Calculated properties

Crystal & Space group & System & Theory & Acceptor-related emission peak energy [eV] & mid-gap defect formation energy in the most favourable chemical-potential limit [eV] \\
\hline
Ba4GeSiS8 & Pmc2_1 & K-for-Ba substitution & the study of a defect (r2SCAN+rVV10, against HSE06's band edges, with one trapped carrier's self-interaction removed) & 2.16 & -0.49 \\